| Crystal | Space group | Method | ΔEf [eV atom⁻¹] |
|---|---|---|---|
| Sc3Bi2 | P4/m, #83 | r²SCAN+rVV10 | -0.72 |
| W2Fe5AlB2 | P4/mbm, #127 | r2SCAN | -0.13 |